* Ni5Sb (#65): optB86b-vdW density of states within about 0.4 eV of the Fermi energy 1.315 states/eV per atom
* Al4TiSnO10 (Amm2): r2SCAN+D3(BJ)-ATM (remark: doubtful) hole eff. mass (directional harmonic avg.) 1.399 m0
* SrPdSn2Si (#107): DFT (PBEsol) formation energy -0.60 eV atom⁻¹
* Ti3AuN (#221), +3% biaxial strain in the (001) plane: HSE06 hybrid DFT lowest Γ-point phonon frequency excluding acoustic modes (imaginary reported as negative) 124.5 cm-1
* Li3VTe4 (#215): PET-MAD-S 1.6 (machine-learned potential) lowest Γ-point phonon frequency excluding acoustic modes (imaginary reported as negative) 25.42 cm-1
* Si4GeSn3 (#25): HSE06 hybrid DFT lowest Γ-point phonon frequency excluding acoustic modes (imaginary reported as negative) 69.86 cm-1
* RbCd4P2As (#166), +1.5% biaxial strain in the (0001) plane, other dimensions held: DFT-LDA energy difference ΔE with respect to the unstrained lattice 3.927 meV/atom, average of the two in-plane principal stresses (tension taken as positive) 1.877 GPa
* CaRhSi (#129): SevenNet-0 (machine-learned potential) lowest Γ-point phonon frequency excluding acoustic modes (imaginary reported as negative) 121.5 cm-1
* InAl3Sb2As2 (Cm), -1.6% biaxial strain in the (010) plane: r2SCAN meta-GGA maximum first-shell Sb–neighbour separation r_max 2.726 Å, lattice strain Δd/d_0 of the (010) planes 1.062 %
* InBSb2 (#115), -2% uniaxial strain along [100]: vdW-DF-cx V/N 25.9 Å³/atom
* GaCl2I (#12): HSE06+D3 lowest Γ-point phonon frequency excluding acoustic modes (imaginary reported as negative) 28.66 cm-1
* YW5 (P2/m): HSE06 hybrid DFT density of states within about 0.4 eV of the Fermi energy 0.511 states/eV per atom